Simulation summary

formula & symmetry & case & functional & remark & result \\
\hline
CdHgS2 & I-42d & (110) surface, 4.1 Å film & TASK & - & CBM depth below vacuum 3.33 eV \\
YAuSi & P31m & neutral Y vacancy, 27-atom cell & LDA & - & average DOS within approximately ±0.4 eV of the Fermi level 0.366 states/eV per atom \\
tetragonal Cs$_2$RhF$_4$Cl$_2$ & I4/mmm & (100) surface plane, film thickness 3.5 Å & r2SCAN & - & ionization energy 6.37 eV \\
orthorhombic SrCaGaSi & Amm2 & Na-for-Ca substitution, 1 in every 7 substituted & r2SCAN & - & average DOS within approximately ±0.4 eV of the Fermi level 0.364 states/eV per atom \\
rhombohedral Ca$_2$Pd$_3$Bi & R-3m & Sr-for-Ca substitution, 25% Sr substitution & MS-B86bl & - & average DOS within approximately ±0.4 eV of the Fermi level 0.440 states/eV per atom \\
La6CN2 & P-1 & (001) surface, 8.3 Å film & PBEsol & - & vacuum work function 2.69 eV \\
Ca2PdCuAl4 & Amm2 & (010) surface, 10.4 Å film & r2SCAN & - & specific surface energy 1.32 J m-2 \\
orthorhombic manganese orthogermanate (Mn$_2$GeO$_4$) & Pbam & (010) surface plane, film thickness 9.3 Å & HSE06 & not the ground state & average nearest-neighbour interatomic distance 1.936 Å; film thickness t from the outermost nuclear positions 7.884 Å; minimum interatomic distance 1.831 Å \\